[r2SCAN+D3(BJ)] GaSbSeTe2 (C2/m): calculated density = 5.629 g/cm³, mean distance to the closest neighbouring atom = 2.580 Å, lattice parameter a = 21.68 Å, b-axis lattice constant = 4.185 Å, cell parameter along the c axis = 6.841 Å, conventional unit-cell parameter β = 92.21 deg